First-principles data

Task: estimate the DD-PBE0 + transition-state theory with r2SCAN prefactors result for interstitial H in amorphous In-W oxide (In:W = 5:1) (mean over samples) (remark: a learned potential made the glass; the activation energy is too high, to judge by measurements on In-Ga-Zn oxides).
Answer: log10 D (cm²/s) at 100 °C, EF at the CBM, with trapping in charge state -1 -21.7, log10 D (cm²/s) at 200 °C, EF at the CBM, with trapping in charge state -1 -17.2, log10 D (cm²/s) at 300 °C, EF at the CBM, with trapping in charge state -1 -14.3 and log10 D (cm²/s) at 400 °C, EF at the CBM, with trapping in charge state -1 -12.3

Q: What does r2SCAN meta-GGA give for a vanadium-for-aluminum substitution in yttrium aluminum nitride (YAl3N4) (Cm) (atomically ordered alloy, substitution at the 2a Wyckoff site, 4 neighbouring N atoms, average site–N distance 1.95 Å)?
A: The m_loc(V), q = -1, PAW-sphere projection is 2.27 μB.

Q: What does r2SCAN+rVV10 give for the reaction P=O + HCl → P(Cl)-OH of one molecule with one P=O bond in phosphorus-doped oxide (PSG) with 1 P per 8 Si (Si32P4O74 cell) (for one 1.45 Å P=O bond chosen for a low-energy transition state, attacked P bonded to 4 O, double-bonded O to 1 P) (remark: this method missed its lab check on reaction energies; the glass is a bond-switching model)?
A: The reaction free energy ΔG (T = 25 °C, p = 1 bar for each gas) is 1.25 eV, the reaction free energy ΔG (T = 400 °C, p = 1 bar for each gas) is 1.86 eV and the reaction free energy ΔG (T = 900 °C, p = 1 bar for each gas) is 2.64 eV.

Task: estimate the DD-RSH-CAM result for interstitial K in wurtzite BeO (P63mc) (remark: this charge state isn't settled).
Answer: nearest-neighbour K–O distance, charge state -1 2.10 angstrom

Q: What does ωB97X-D3(BJ) give for the gas-phase oxidative addition Mo(EtCp)2 + H2O → MoH(EtCp)2(OH)?
A: The entropy of activation at 298 K and 1 bar relative to the separated reactants on the triplet path is -146.3 J/(mol K) and the vibrational zero-point energy of the triplet transition state relative to that of the isolated reactants is -2.7 kJ mol⁻¹.

Q: What does r2SCAN meta-GGA give for an O atom (bonded to 3 Ga; 3.06 Å from the defect) at interstitial H (charge -1; as a hydroxyl; nearest metals Ga at 2.4 Å, Ga at 2.5 Å, Ga at 2.5 Å, In at 2.9 Å and Ga at 3.2 Å) in a-InGaO (In:Ga = 1:2) (remark: such values missed their lab check; a learned potential made the glass; metals trap two of the electrons, and in HSE06 such forms are almost never as stable as charge +1)?
A: The ¹⁷O QCC (C_Q) is 5.46 MHz and the electric-field-gradient (EFG) asymmetry η is 0.66.

Task: estimate the HSE06 on r2SCAN geometries result for an O atom (bonded to 1 Ga and 2 Zn; 3.30 Å from the defect) at interstitial H (charge -1; as a hydroxyl; nearest metals Ga at 2.5 Å, Ga at 2.5 Å, Ga at 2.5 Å, Zn at 2.6 Å and Ga at 3.2 Å) in a-GaZnO (Ga:Zn = 5:1) (remark: such values missed their lab check; a learned potential made the glass; metals trap two of the electrons).
Answer: ¹⁷O QCC (C_Q) 5.56 MHz

Task: estimate the r2SCAN+rVV10 result for a free-standing (110) slab of tetragonal (P42/nmc) HfO2 with 8 cation layers (indices based on a 3.6 × 3.6 × 5.2 Å unit cell, bare surfaces) (remark: not checked against measurements; it may have no barrier to the lower form; only metastable).
Answer: mean Bader charge of the cations in cation layer 7 from the higher-vacuum-level face 2.66 e and mean Bader charge of the cations in cation layer 8 from the higher-vacuum-level face 2.59 e

Q: What does HISS give for the O interstitial near the amorphous Al2O3/bixbyite In2O3(001) interface (2.7 Å inside amorphous Al2O3 from interface 2, 1×Al + 1×In + 1×O bonding in charge state +2, 2×Al + 2×In in charge state -2) (remark: one site in one model; includes a wider rearrangement of the stack; the defect moves or rebonds away from this site; not converged with the cell's size; its depth differs with its charge; the same calculation in HSE06 missed its lab check)?
A: The charge-transition level (0/-2) above the valence band edge of bixbyite In2O3 is 3.08 eV.

Q: What does HISS give for a missing Si atom close to the SiO2/Si(111) heterointerface (d = 3.8 Å into Si from interface 2, 4 bonded Si neighbours) (remark: one site in one model; shallow levels aren't counted; the defect moves or rebonds away from this site; a nearby site is lower; a lower state of another sort isn't counted; includes a wider rearrangement of the stack)?
A: The energetically favored charge state with EF at the VBM of silicon is 2 e and the thermodynamically stable charge state for EF at the Si CBM is 0.00 e.

Task: estimate the HSE06 ΔSCF on r2SCAN geometries result for a Zn atom (with a share of the trapped electrons; neighbours O at 2.03, 2.04 and 2.04 Å; nearest metal In at 2.77 Å; 2.45 Å from the defect) at interstitial H (charge -1; as a hydroxyl; nearest metals Zn at 2.4 Å, Zn at 2.4 Å, Zn at 2.5 Å, Zn at 2.8 Å and In at 2.9 Å) in amorphous InGaZnO_x (In/Ga/Zn molar ratio 1/1/2) (remark: not checked against measurements; a learned potential made the glass; it may ionize in a larger cell; metals trap two of the electrons, and in HSE06 such forms are almost never as stable as charge +1; includes a lasting rearrangement of the glass; without the cell's charged background, about 0.2 eV higher per unit of positive charge).
Answer: core-electron binding energy shift ΔCEBE of Zn 2p from the Zn mean in the defect-free film -0.47 eV

Task: estimate the HISS result for V_Ga near the HfO2/GaAs(110) interface (GaAs side of interface 2, 3.3 Å in, lower GaAs (110) face against HfO2, 4 As first neighbours) (remark: one site in one model; the defect moves or rebonds away from this site; not converged with the cell's size; the same calculation in HSE06 missed its lab check).
Answer: (+3/+1) charge transition level above the VBM of GaAs 0.33 eV

Q: What does HISS give for N_O with added F near the a-SiO2/a-InGaZnO4 interface (3.0 Å into the a-InGaZnO4 from interface 1) (remark: one site in one model; a metastable level in HSE06; its depth differs with its charge; the same calculation in HSE06 missed its lab check)?
A: The E(-1/-2) − EV, with EV of amorphous InGaZnO4 is 2.17 eV.

Q: What does r2SCAN meta-GGA give for an O vacancy with added H near the interface of amorphous Al2O3 on amorphous SiO2 (2.6 Å into the amorphous Al2O3 from interface 1) (remark: one site in one model; includes a wider rearrangement of the stack; an unsure charge correction; not checked against measurements)?
A: The Eb(H) at constant q = -1 (vs. free H atom, Eb > 0 means bound) is 3.79 eV and the energy gain on capture of a free H atom (positive if bound), Fermi level at the a-Al2O3 conduction band minimum is 3.22 eV.

Task: estimate the LC-ωPBE-D3(BJ)/SMD//B3LYP-D4 with no outer waters and a literature proton hydration energy result for the aqueous-phase deprotonation reaction [Ni(C3H4N2)2(H2O)4]²⁺ → [Ni(C3H4N2)2(OH)(H2O)3]⁺ + H⁺ (ligand, in any protonation state: pyrazole) (remark: the same calculation in ωB97M-V/SMD missed its lab check; the method's mean absolute error on like measurements is 4.1 log units).
Answer: acid ionization constant (pK_a) at 25 °C 11.0

Task: estimate the HSE06 on r2SCAN geometries result for an O atom (bonded to 3 Ga at 1.90 to 1.92 Å) in a-GaZnO (Ga:Zn = 2:1) (quenched structure 7, no defects) (remark: such values missed their lab check; a learned potential made the glass).
Answer: ¹⁷O QCC (C_Q) 6.50 MHz